Simulation summary

Within transition-state theory on HSE06-D3(BJ)//r2SCAN+rVV10, the etch step (*O)3Ge(OH) + HF(g) → (*O)3GeF + H2O(g) (HF replacing OH; Ge in place of the reacting Si atom) on (101) surface of α-cristobalite SiO2 with a single-silanol density of 4.9 nm⁻² (1.63 nm² surface cell) (remark: r2SCAN+rVV10 missed its lab check on barriers) is found to have a log10(r/s⁻¹) for barrier crossing per vacant site from the gas at 1 Torr and 25 °C of -4.0, a log10(r/s⁻¹) for barrier crossing per vacant site from the gas at 1 Torr and 250 °C of -1.4, a log10(r/s⁻¹) for barrier crossing per vacant site from the gas at 1 Torr and 600 °C of 0.1, a log10 of the forward rate constant (s⁻¹) at 25 °C, starting from the adsorbed reactant of -3.5, a log10 of the forward rate constant (s⁻¹) at 250 °C, starting from the adsorbed reactant of 3.3 and a log10 of the forward rate constant (s⁻¹) at 600 °C, starting from the adsorbed reactant of 6.9.
The etch step (*Si)2SiCl2 + HCl(g) → (*Si)SiCl3 + *SiH (HCl breaking the Si-Si back bond; once the site has reacted with 1 HCl) on (111) surface of silicon with one H atop every top-layer Si atom (1.15 nm² surface cell) was studied in transition-state theory on RPBE//r2SCAN+rVV10 (remark: r2SCAN+rVV10 missed its lab check on barriers), where its log10(rate/s⁻¹) per free site, from the gas at 1 Torr and 25 °C equals -31.0, its log10(rate/s⁻¹) per free site, from the gas at 1 Torr and 250 °C equals -16.5 and its log10(rate/s⁻¹) per free site, from the gas at 1 Torr and 600 °C equals -8.6.